{"formula": "SnHfGe2O7", "sg": "C2", "xc": "r2SCAN", "average bond length from Ge to its 4 closest atoms [angstrom]": 1.754}
{"formula": "SiGe", "sg": "P21", "xc": "r2SCAN", "average bond length from Ge to its 4 closest atoms [angstrom]": 2.444, "average bond length from Si to its 4 closest atoms [angstrom]": 2.419}
{"formula": "Ru2Ni2Sr2SiGe3", "sg": "C2, monoclinic", "xc": "r2SCAN", "average bond length from Ge to its 4 closest atoms [angstrom]": 2.406, "average bond length from Si to its 4 closest atoms [angstrom]": 2.313}
{"formula": "GeCSi6", "sg": "Pm, monoclinic", "xc": "r2SCAN", "average bond length from Ge to its 4 closest atoms [angstrom]": 2.295, "average bond length from C to its 4 closest atoms [angstrom]": 2.047}
{"formula": "SnGe3S8", "sg": "P1, triclinic", "xc": "HSE06", "average bond length from Ge to its 4 closest atoms [angstrom]": 2.229}
{"formula": "SnSiGe3O9", "sg": "C2, monoclinic", "xc": "r2SCAN", "average bond length from Ge to its 4 closest atoms [angstrom]": 1.755, "average bond length from Si to its 4 closest atoms [angstrom]": 1.761}
{"formula": "Sn3Ge5", "sg": "Cm, monoclinic", "xc": "r2SCAN", "average bond length from Ge to its 4 closest atoms [angstrom]": 2.591, "average bond length from Sn to its 4 closest atoms [angstrom]": 2.635}